First-principles data

With rev-vdW-DF2//r²SCAN+rVV10, we obtain for the reaction [C2H5S]* + Ru(tmm)(CO)3 → [C2H5S]Ru(tmm)(CO)2* + CO (Ru(tmm)(CO)3 = tricarbonyl(trimethylenemethane)ruthenium) at a full inhibitor layer of diethyl sulfide (bound by Et2S → C2H5S* + C2H5*; 2.2 per nm²) on bare TiN(100) (1.78 nm² cell) (remark: not checked against measurements; a higher saddle may lie on the way; an unconfirmed saddle) an ETS relative to the separated reactants of 1.01 eV.

With transition-state theory on rev-vdW-DF2//r²SCAN+rVV10, we obtain for the reaction Ru(EtCp)2 → C14H17Ru* + H* (by C-H scission, on the surface's metal atoms; Ru(EtCp)2 = bis(ethylcyclopentadienyl)ruthenium) at a full inhibitor layer of (dimethylamino)trimethylsilane (bound by SiMe3(NMe2) + H* → SiC3H9* + C2H7N; 2.5 per nm²), less one molecule per cell, on native-oxide model for ruthenium consisting of a disordered RuO₂ layer on Ru(0001) with 3.8 OH per square nanometre (cell footprint 1.57 nm², gas pressure set to 10 Pa) (remark: not checked against measurements; from a constrained structure, not a true saddle; its electronic state is in doubt; one patch of a glass that a learned potential made; with estimated vibrations) a lg(k/s⁻¹) for the reaction starting from the adsorbed state, 250 °C of 5.8 and a log₁₀ of the forward reaction rate per surface site (s⁻¹) at 250 °C, back reaction ignored of -2.1.

Calculations on the reaction HfCl4 → HfCl3* + Cl* at a full inhibitor layer of benzotriazole (bound by benzotriazole + OH* → C6H4N3* + H2O; 4.2 per nm²), less one molecule per cell, on amorphous HfO₂ with 6.7 OH/nm² (A = 1.19 nm² per cell) with r²SCAN+rVV10 (remark: not checked against measurements; one patch of a glass that a learned potential made; other bonds change too) yield a reaction energy before product desorption, relative to the separated reactants of -1.40 eV.

With transition-state theory on optB88-vdW//r²SCAN+rVV10, we obtain for the reaction Ru(PhEt)* + H2 → RuH(PhEt·H)* on amorphous MoO3 with 4.1 OH per nm² (a model of molybdenum's native oxide), carrying the product of Ru(PhEt)(Et-chd) → Ru(PhEt)* + Et-chd (cell footprint 1.46 nm², gas pressure set to 10 Pa) (remark: not checked against measurements; a lower path may exist; a structure isn't fully relaxed; an approximate top, which may be no true saddle; includes a rearrangement of the surface; its electronic state is in doubt; one patch of a glass that a learned potential made; the precursor's own reaction is doubtful; the product can fall back, so it assumes a further step that takes 1 s; with estimated vibrations) a log₁₀ of the net reaction rate per surface site (s⁻¹) at 150 °C, side reactions ignored of -12.0, a log₁₀ of the net reaction rate per surface site (s⁻¹) at 250 °C, side reactions ignored of -11.7, a log₁₀ of the net reaction rate per surface site (s⁻¹) at 350 °C, side reactions ignored of -11.5 and a log₁₀ of the net reaction rate per surface site (s⁻¹) at 450 °C, side reactions ignored of -11.4.

Calculations on the reaction [CHO2]* + Ru(tmm)(CO)3 → [CHO2]Ru(tmm)(CO)2* + CO (Ru(tmm)(CO)3 = tricarbonyl(trimethylenemethane)ruthenium) at a full inhibitor layer of HCOOH (bound by HCOOH → CHO2* + ½ H2; 6.7 per nm²) on bare Cu(111) slab (cell footprint 1.48 nm², gas pressure set to 10 Pa) with transition-state theory on rev-vdW-DF2//r²SCAN+rVV10 (remark: not checked against measurements; an unconfirmed saddle; with estimated vibrations) yield an Arrhenius Ea of the reaction from the adsorbed state at 250 °C of 1.68 eV, a lg(k/s⁻¹) for the reaction starting from the adsorbed state, 250 °C of -3.6, a log10 of the reverse rate constant in s⁻¹ at 250 °C of 7.0 and a log10 of the reaction probability at 250 °C of -18.1.

Calculations on the reaction Ta(NtBu)(NMe2)3 → C10H26N4Ta* + H* (by C-H scission; Ta(NtBu)(NMe2)3 = (tert-butylimido)tris(dimethylamido)tantalum) at a full inhibitor layer of butanethiol (bound by BuSH → C4H9S* + ½ H2; 5.7 per nm²) on bare Ru(0001) slab (cell footprint 1.57 nm², gas pressure set to 10 Pa) with transition-state theory on r²SCAN+rVV10 (remark: not checked against measurements; a surface atom is drawn up, over an unknown barrier; from a constrained structure, not a true saddle; with estimated vibrations) yield an Arrhenius Ea of the reaction from the adsorbed state at 250 °C of 5.19 eV, a log10(A / s⁻¹) for the reaction from the adsorbed state at 250 °C of 8.8, a lg(k/s⁻¹) for the reaction starting from the adsorbed state, 250 °C of -41.2 and a log10 of the reaction probability at 250 °C of -54.8.

With transition-state theory on optB88-vdW//r²SCAN+rVV10, we obtain for the reaction [C2H5S]* + HfCl4 → Cl* + [C2H5S]HfCl3* at a full inhibitor layer of diethyl sulfide (bound by Et2S → C2H5S* + C2H5*; 2.7 per nm²) on bare W(110) slab (cell footprint 1.48 nm², gas pressure set to 10 Pa) (remark: not checked against measurements; from a constrained structure, not a true saddle; the top may be a constrained point on the way into the layer; with estimated vibrations) a lg(k/s⁻¹) for the reaction starting from the adsorbed state, 250 °C of 8.1.

With r²SCAN+rVV10, we obtain for tricarbonyl(trimethylenemethane)ruthenium adsorbed on a full inhibitor layer of butanethiol (bound by BuSH + OH* → C4H9S* + H2O; 5.8 per nm²) on hydroxylated hexagonal La2O3(0001), with 10.0 OH per nm² (1.20 nm² cell) (remark: not checked against measurements; the slab has a lower form; the surface has many forms, and lower ones may exist) an adsorption energy for molecular (undissociated) adsorption, negative if favourable of -0.37 eV.

Calculations on the reaction OH* + Si(OH)(OtBu)3 → C12H27O4Si* + H2O (Si(OH)(OtBu)3 = tris(tert-butoxy)(hydroxy)silane) at a full inhibitor layer of (dimethylamino)trimethylsilane (bound by SiMe3(NMe2) + H* → SiC3H9* + C2H7N; 2.8 per nm²), less one molecule per cell, on amorphous SiO2 with 4.1 OH per nm² (1.45 nm² cell, gas at 10 Pa) with transition-state theory on r²SCAN+rVV10 (remark: not checked against measurements; one patch of a glass that a learned potential made; the slab has a lower form; with estimated vibrations) yield a common logarithm of k_des in s⁻¹ for the volatile product at 250 °C of 9.2 and a log10 of the reaction probability at 250 °C of -13.4.

Calculations on the reaction N-H* + HfCp(NMe2)3 → N-Hf(C5H5)(NMe2)2* + HNMe2 (HfCp(NMe2)3 = (cyclopentadienyl)tris(dimethylamido)hafnium) at a full inhibitor layer of octylphosphonic acid (bound by OctPO3H2 + NH2* → PC8H18O3* + NH3; 4.3 per nm²) on a-Si₃N₄ with an areal density of 4.3 per nm² for NH₂ and 4.3 per nm² for NH (A = 1.16 nm² per cell) with rev-vdW-DF2//r²SCAN+rVV10 (remark: not checked against measurements; from a constrained structure, not a true saddle; its edge-sharing tetrahedra may be unusually reactive; one patch of a glass that a learned potential made; other bonds change too; the slab has a lower form) yield an ETS relative to the separated reactants of 14.32 eV, an activation energy from the adsorbed state of 14.87 eV and a ΔETS, inhibited minus uninhibited surface, each at its best site of 14.62 eV.

With transition-state theory on rev-vdW-DF2//r²SCAN+rVV10, we obtain for the reaction HfCl4 → HfCl3* + Cl* at a full inhibitor layer of aniline (bound by aniline → C6H6N* + H*; 3.6 per nm²), less one molecule per cell, on unpassivated (111)-oriented CoSi₂ with a terminal Si-Co-Si trilayer (cell footprint 1.10 nm², gas pressure set to 10 Pa) (remark: not checked against measurements; an unconfirmed saddle; with estimated vibrations) an Arrhenius Ea of the reaction from the adsorbed state at 250 °C of 0.21 eV, a lg(k/s⁻¹) for the reaction starting from the adsorbed state, 250 °C of 11.1, a log10 of the reverse rate constant in s⁻¹ at 250 °C of 10.8 and a log₁₀ of the forward reaction rate per surface site (s⁻¹) at 250 °C, back reaction ignored of 4.1.

Calculations on the reaction MoH2(C5H5)* + H2 → MoH3* + CpH on amorphous Al2O3 with 7.2 OH per nm², carrying the product of O-H* + MoCp2H2 → O-MoH2(C5H5)* + CpH (A = 1.11 nm² per cell) with r²SCAN+rVV10 (remark: not checked against measurements; a lower path may exist; a spin crossing wasn't calculated; one patch of a glass that a learned potential made; the slab has a lower form) yield an activation energy from the adsorbed state of 1.32 eV and an ETS relative to the separated reactants of 1.21 eV.